Calculated properties

* lead-zinc melilite (Pb2ZnSi2O7): mBJ theoretical excess of the least direct gap over the band gap in mBJ 0.00 eV
* cristobalite-type PON in I2_12_12_1: mBJ theoretical excess of the least direct gap over the band gap in mBJ 0.43 eV
* CaMgSnS4 in Pnma: mBJ theoretical excess of the least direct gap over the band gap in mBJ 0.08 eV
* Tb2CdS4 in Pnma: mBJ (remark: 4f levels left out) theoretical excess of the least direct gap over the band gap in mBJ 0.00 eV